tetragonal (P42/nmc) ZrO2:Al with Al at a cation-site fraction of 6.25% and compensating V_O at an O-site fraction of 1.56% (clamped to the polar phase's (001) plane at -1% biaxial strain, in its own lowest orientation, one quasi-random Zr30Al2O63 cell) was studied in r2SCAN+rVV10, where its mean Born effective charge of Al equals 3.26 e, its mean Born effective charge of Zr equals 5.36 e and its mean Born effective charge of O equals -2.66 e.
an isolated slab of 6 cation layers cleaved from bulk α-Ga2O3 (corundum, R-3c) along the (0001) plane (indexed on a 5.0 × 5.0 × 13.4 Å cell, with 2 H2O taken up on each face per 22 Å² cell) was studied in r2SCAN+rVV10 (remark: not checked against measurements), where its mean bond length in cation layer 1 (counted from the surface, mean of both faces) equals 1.911 Å, its mean bond length in cation layer 2 (counted from the surface, mean of both faces) equals 1.984 Å and its mean bond length in cation layer 3 (counted from the surface, mean of both faces) equals 1.984 Å.
Within CCSD(T)//ωB97X-D3(BJ), dissociative electron capture by gaseous BH2(PH3) to give BH(PH3) + H⁻ (remark: not checked against measurements) is found to have a thermochemical threshold energy at 0 K of 3.47 eV.
gaseous Ga(OMe)3 (name: trimethoxogallium) was studied in binary-encounter-Bethe (BEB) theory on Hartree-Fock orbitals with an ωB97M-V threshold (remark: not checked against measurements), where its total electron-impact ionization cross section at 100 eV equals 15.4 Å², its total electron-impact ionization cross section at 200 eV equals 13.0 Å², its total electron-impact ionization cross section at 500 eV equals 8.10 Å² and its total electron-impact ionization cross section at 1000 eV equals 5.07 Å².
Within harmonic transition-state theory on optB88-vdW//rev-vdW-DF2, the reaction of adsorbed cyclo[C(CH2CH3)CHCH(O)CHCHCH] with adsorbed O to adsorbed cyclo[C(CHCH3)CHCH(O)CHCHCH] and OH on Mo(111) (remark: the same calculation in rev-vdW-DF2 missed its lab check on barriers) is found to have a log10 of the forward rate constant in s⁻¹ (200 °C, per site at unit coverages) of 6.2, a log10 of the forward rate constant in s⁻¹ (300 °C, per site at unit coverages) of 7.4, a log10 of the forward rate constant in s⁻¹ (400 °C, per site at unit coverages) of 8.2 and a log10 of the backward rate constant in s⁻¹ (300 °C, per site at unit coverages) of 9.1.
the reaction CCH2OH* + O* → CCHOH* + OH* on Ru(0001) was studied in rev-vdW-DF2 (remark: not checked against measurements), where its reaction energy (each species adsorbed separately) equals 0.28 eV.
The reaction O-H* + Hf(NMe2)4 → O-Hf(NMe2)3* + HNMe2 (Hf(NMe2)4 = tetrakis(dimethylamido)hafnium) at a full inhibitor layer of (dimethylamino)trimethylsilane (bound by SiMe3(NMe2) + H* → SiC3H9* + C2H7N; 3.4 per nm²) on OH-terminated amorphous InGaZnO4 (6.9 OH nm⁻²) (1.16 nm² cell) was studied in optB88-vdW//r2SCAN+rVV10 (remark: not checked against measurements; a surface atom is drawn up, over an unknown barrier; one patch of a glass that a learned potential made; the slab has a lower form), where its reaction energy (from the separated reactants to the adsorbed products) equals 0.65 eV and its reaction energy (from the separated reactants to the separated products) equals 0.59 eV.
hexafluoroacetylacetone (enol) adsorbed on fluorinated monoclinic HfO2(001), with 7.6 bridging F per nm² (coverage 0.95 per nm², reacted: split into C5HO2F6 (on Hf) and H (on O), 1 O-H bond opened) was studied in rev-vdW-DF2//r2SCAN+rVV10 (remark: not checked against measurements; one of several forms of this termination; the surface is metastable, as it has a lower form; other products may be lower), where its reactive adsorption energy from the gas (negative if exothermic) equals -1.22 eV.